Computed values

Compound & Symmetry & System & Theory & Result & measured \\
\hline
AlRhCo2 & Pmmm & Ag substituting for Rh, 25% Ag & GGA-PBEsol & lattice constant a 2.641 Å; lattice constant c 5.114 Å; mean distance from the doped site to its 12 nearest neighbours 2.614 Å; change in volume per atom 1.753 % & - \\
inverse spinel magnesium gallate & Imma & - & r²SCAN & lattice constant a 5.814 Å; lattice constant b 5.898 Å; lattice constant c 8.241 Å & - \\
marcasite ruthenium diphosphide & - & germanium on the phosphorus site, 6.25% Ge & r²SCAN & lattice constant a 5.151 Å; lattice constant b 5.912 Å; lattice constant c 2.900 Å; mean distance from the doped site to its 4 nearest neighbours 2.435 Å; change in volume per atom 1.105 % & - \\
Hg2Zn4Se3Te3 & P3m1 & Sb substituting for Te (site 2 of 3), 1 in 9 & GGA-PBEsol & lattice constant a 4.208 Å; lattice constant c 21.13 Å; mean distance from the doped site to its 4 nearest neighbours 2.578 Å; change in volume per atom -0.545 % & - \\
B2 ScAl & Pm-3m & zirconium on the scandium site, 1 in 16 & GGA-PBEsol & lattice constant a 3.344 Å; mean distance from the doped site to its 8 nearest neighbours 2.906 Å; change in volume per atom -0.005 % & - \\
SnSi5C6 & Cm & - & GGA-PBEsol & lattice constant a 16.45 Å; lattice constant b 3.158 Å; lattice constant c 5.480 Å & - \\
zinc-blende ZnSe & F-43m & - & GGA-PBEsol & lattice constant a 5.639 Å & a = 5.65 Å (zinc blende) \\
Ge5Si11 & Pm & - & GGA-PBEsol & lattice constant a 6.745 Å; lattice constant b 3.903 Å; lattice constant c 12.92 Å & - \\